Computed values

MoO3, ultrathin sheet by vdW-DF → hole effective mass m_h* harmonically averaged over directions 1.253 mₑ
SbScSe2Te in R3m by LDA → hole effective mass m_h* harmonically averaged over directions 0.500 mₑ
hexagonal TlGaSSe in P-6m2 by r²SCAN+D3(BJ) (remark: doubtful: the gap is so narrow that the bands may be inverted) → hole effective mass m_h* harmonically averaged over directions 0.117 mₑ
monoclinic SnSSe in Cm, (001) biaxial strain, ε_∥ = +2%, ε_⊥ = 0 by PBE+D3(BJ) (remark: doubtful) → hole effective mass m_h* harmonically averaged over directions 0.447 mₑ
NaAsF6 in Fm-3m by rev-vdW-DF2 (remark: doubtful) → hole effective mass m_h* harmonically averaged over directions 5.369 mₑ
trigonal MgCd2ZnTe4 in P3m1 by r²SCAN → hole effective mass m_h* harmonically averaged over directions 0.303 mₑ
SnS2, ultrathin sheet, +2% in-plane biaxial strain by PBE+D3 → hole effective mass m_h* harmonically averaged over directions 0.478 mₑ
monoclinic HfTi3O8 in C2/m, [001], [010] shear strain component = +3.6% by GFN1-xTB (tight binding) → hole effective mass m_h* harmonically averaged over directions 0.826 mₑ, strain energy 3.519 meV per atom, τ 3.229 GPa